First-principles data

We ran DFT (LDA) on the (100) surface of ScHfTaO6 (P42nm) (7.2 Å film) and found that its electron affinity is 4.55 eV.